Simulation summary

compound, symmetry, functional, Rb 4p PDOS per atom integrated over occupied states, band center ε_4p − E_VBM of occupied Rb states [eV], K 3p PDOS per atom integrated over occupied states, band center ε_3p − E_VBM of occupied K states [eV], N 2p PDOS per atom integrated over occupied states, band center ε_2p − E_VBM of occupied N states [eV]
RbK(NH₂)₂, Pm, r²SCAN+rVV10, 6.0, -10.33, 6.0, -13.36, 4.5, -2.45